First-principles data

When the N₂H₄ + Cl → NH₂NH + HCl reaction with all species adsorbed on Rh(211) is calculated with optB88-vdW//rev-vdW-DF2 (remark: the same calculation in rev-vdW-DF2 missed its lab check; freeing the products takes more than this barrier; a reactant or product has no intact minimum), the activation barrier from the separately adsorbed reactants is 1.63 eV.
We ran r²SCAN+rVV10//rev-vdW-DF2 on the CHCHCHCHC + O → CCHCHCHC + OH reaction with all species adsorbed on Ru(0001) (remark: the same calculation in rev-vdW-DF2 missed its lab check) and found that its activation barrier from the separately adsorbed reactants is 1.54 eV.
We ran rev-vdW-DF2 on the reaction SiH4* + F* → SiH3* + HF* on Mo(110) precovered with 10.7 F per nm² (1.12 nm² cell) (remark: this method missed its lab check on clean surfaces' barriers; the layer rearranges into a higher form than its reference, and a lower one may exist; an adsorbed state may be short-lived; it may split as it lands; the layer has a lower arrangement that the search missed; the barrier may be too high, as the path starts above the reactants' lowest state; only an estimate, as no saddle converged) and found that its activation barrier from the separately adsorbed reactants is 1.72 eV.
We ran r²SCAN+rVV10//rev-vdW-DF2 on the CHCH(O)CHC + O → CCHCH(C)O + OH reaction with all species adsorbed on Ir(111) (remark: the same calculation in rev-vdW-DF2 missed its lab check; a much lower path may exist) and found that its activation barrier from the separately adsorbed reactants is 1.68 eV.
We ran rev-vdW-DF2 on the elementary step Ti(NH₂)F₃* + H* → Ti(NH₂)F₂* + HF* on N/Ti-terminated TiN(100) (remark: this method missed its lab check; freeing the products takes more than this barrier; a reactant or product has no intact minimum) and found that its activation barrier from the separately adsorbed reactants is 2.18 eV.